At the hybrid DFT (HSE06) level, an O vacancy near the interface of monoclinic ZrO2(001) on amorphous SiO2 (1.5 Å into the monoclinic ZrO2 from interface 1, at a site bonded to 3 Zr) (remark: one site in one model; this method missed its lab check) shows a Hubbard U of the defect level, U_eff, with q = 0 as the middle charge state of 0.89 eV and a Hubbard U of the defect level, U_eff, with q = -1 as the middle charge state of 0.60 eV. According to ωB97M-V//ωB97X-D3(BJ), the gas-phase dissociation Hf(MeCp)Me(OMe) → Hf(MeCp)(OMe) + CH3 (remark: not checked against measurements; spin-contaminated) has a bond dissociation energy (BDE) at 0 K of 3.05 eV.